First-principles data

crystal; symmetry; case; theory; remark; surface energy σ [J/m^2]
HfZr₄O; C2/c, no. 15; (201) surface plane; r2SCAN+rVV10; -; 2.17
Sr₃AlGe₂; Pnma, no. 62; (101) surface plane; DFT (r2SCAN); -; 0.53
ScZr3O; Pm-3m; (100) surface; DFT (r2SCAN); -; 1.45
calcite-type gallium orthoborate; R-3c, no. 167; (10-14) surface plane; DFT (r2SCAN); -; 0.87
Hf2CoSi2; C2/m; (20-1) surface; DFT (r2SCAN); -; 2.07
aluminium trichloride; C2/m, no. 12; (111) surface plane; DFT (r2SCAN); -; 0.09
Nb₅V₂; I4/mmm, no. 139; (110) surface plane; DFT (PBEsol); -; 2.31
Cd₂Zn₂Te₃Se; C2, no. 5; (101) surface plane; DFT (r2SCAN); -; 0.30
Pt8Ge; I4/mmm; (411) surface; DFT (r2SCAN); -; 1.66
delafossite CuInO2; R-3m; (01-12) surface; DFT (r2SCAN); -; 0.80
RbK₂ScV₂O₈; P-3m1, no. 164; (01-12) surface plane; DFT (r2SCAN); -; 0.53
InSnS₃; P-31m, no. 162; (10-11) surface plane; r2SCAN+rVV10; -; 0.25
MoN2; P-6m2; (10-13) surface; DFT (r2SCAN); may be polar; 2.40
ZnTaO3; P-1; (101) surface; DFT (r2SCAN); -; 0.74
K3GdBr6; C2; (100) surface; r2SCAN+rVV10; perhaps lowered by a distortion; 0.25
Sc₆Ru₇Ga₁₆; Fm-3m, no. 225; (110) surface plane; r2SCAN+rVV10; -; 1.65
Pd₃Bi; Pmma, no. 51; (101) surface plane; DFT (r2SCAN); -; 1.06
PaPt₃; P6₃/mmc, no. 194; (0001) surface plane; DFT (r2SCAN); -; 1.45
BiSb3O4Br4; Amm2; (111) surface; r2SCAN+rVV10; -; 0.40
La3TlO; Pm-3m; (111) surface; r2SCAN+rVV10; -; 1.17
YAu₃(NO₂)₄(NO₃)₁₆; P-1, no. 2; (10-2) surface plane; r2SCAN+rVV10; -; 0.18
MgPd₈H₆; P-1, no. 2; (2-10) surface plane; DFT (r2SCAN); -; 0.87
Hf₃Al₄C₆; R-3m, no. 166; (0001) surface plane; DFT (r2SCAN); -; 1.19
Hf₃Nb₂Ga₃; P6₃/mcm, no. 193; (10-12) surface plane; DFT (r2SCAN); -; 2.27
Mg4Mn5Te3O18; P-1; (100) surface; DFT (r2SCAN); may be polar; 0.96
BaGa₂As₂; P2₁/c, no. 14; (100) surface plane; DFT (r2SCAN); -; 0.53
HoPdAs; Pnma, no. 62; (210) surface plane; DFT (r2SCAN); -; 0.96
Y₂NiInGe₅; Amm2, no. 38; (115) surface plane, nonmagnetic calculation; DFT (r2SCAN); -; 0.95
HfMnSi; Pnma; (201) surface; DFT (r2SCAN); -; 2.37
ordered Ta₀.₈₇₅Nb₀.₁₂₅; I4/mmm, no. 139; (114) surface plane; DFT (r2SCAN); -; 2.53
LiCd₂InSe₄; Cm, no. 8; (001) surface plane; DFT (r2SCAN); -; 0.32
Fe₂Co₃Ga; P-3m1, no. 164; (10-14) surface plane; RPBE; -; 1.94